Computed values

ordered Sn0.25Ge0.25Si0.5O2 (No. 65) (under 15 GPa) was studied in DFT-PBEsol, where its lattice constant a equals 6.030 Å, its lattice constant b equals 6.162 Å, its lattice constant c equals 5.684 Å, its density equals 5.905 g/cm³, its mean distance to the nearest neighbour equals 1.793 Å and its shortest distance from O to its first shell of neighbours equals 1.739 Å.
Within PET-OMat-S (machine-learned potential), a 2D form of NbS2 (niobium disulphide) (in the VS2 lattice) (remark: without LO-TO splitting) is found to have a highest zone-center phonon of 430 cm⁻¹.
SrCrSi2O7 (Cmcm) was studied in DFT-r2SCAN, where its magnetic moment equals 0.00 μB per atom.
A 2D form of ordered W0.5Mo0.5Se2 (-2.4% equibiaxial in-plane strain) was studied in HSE06@PBE (remark: doubtful: the step to a band edge, which was taken from another method's bands, may not hold here), where its ionization energy equals 5.25 eV.
Within DFT-PBE, TaZrSi2 (No. 26) is found to have a density of states within about 0.2 eV of the Fermi level of 0.439 states/eV per atom.
Within GLLB-SC, ordered Mg0.5Zn0.5O (No. 115) ((001) plane strained biaxially by -1.2%) is found to have a computed band gap of 4.19 eV. Measurements on Mg0.5Zn0.5O (alloy) find a band gap of 4.5 eV (film).
Within PBE+U, Li2NiZrO4 (C2/m) is found to have a computed band gap of 3.21 eV.
Hg2CdTe3 (No. 5) (-1.5% axial strain in the [100] direction) was studied in DFT-PBE, where its longest distance from Te to its first shell of neighbours equals 2.945 Å and its mean transverse strain equals 0.850 %.
pyrolusite (manganese(IV) oxide) (+6.75% [100]/[001] shear strain) was studied in SCAN, where its magnetic moment equals 0.00 μB per atom.
CeRu2Si2 (I4/mmm) (-1% biaxial strain in the (100) plane) was studied in DFT-PBE, where its magnetic moment equals 0.00 μB per atom.
ZrTe3 (P21/m) was studied in r2SCAN+D3(BJ), where its density of states within about 0.2 eV of the Fermi level equals 0.289 states/eV per atom.
AlGa2NP2 (No. 44) was studied in DFT-PBEsol, where its formation energy equals -0.45 eV per atom.